| Crystal | Space group | Case | Theory | Remark | Result |
|---|---|---|---|---|---|
| HfOsAs | P31m | neutral Hf vacancy, 27-atom cell, from the pure elements | GGA-PBEsol | - | ΔEf 1.74 eV |
| Ag2MgSe4Te(110) slab | Imma | film thickness 5.6 Å | r²SCAN | - | electron affinity χ 4.51 eV |
| Cl6CrRbV(11-20) slab | P312 | film thickness 6.2 Å | DFT-LDA | doubtful: the gap is so narrow that the bands may be crossed or inverted | theoretical band-gap energy 0.09 eV |
| Ag5Al9Ca6Pd | P1 | widely separated impurity pair | SCAN+rVV10 | - | density of electronic states g(E) within roughly 0.4 eV on either side of the Fermi level 0.433 states/eV per atom |
| Al9CoMoNb | P312 | neutral Nb on the Al site (Nb_Al) (site 1 of 4), cell size N_atoms = 36 | HSE | - | density of electronic states g(E) within roughly 0.4 eV on either side of the Fermi level 0.311 states/eV per atom; spin polarization near the Fermi level 7.90 %; largest local spin magnetic moment μ_spin 2.049 μB |
| NbPd2Zr3 | - | (110) surface slab, ~10 Å thick ({110} of the parent cubic lattice) | GGA-PBEsol | - | theoretical band-gap energy 0.00 eV |
| C12Ca | P6/mmm | - | SCAN+rVV10 | - | density of electronic states g(E) within roughly 0.4 eV on either side of the Fermi level 0.177 states/eV per atom |
| HfZrS2Se2 | C2/m | sheet, 5 layers | HSE06+D3(BJ) | - | ionization potential (IP) 6.45 eV |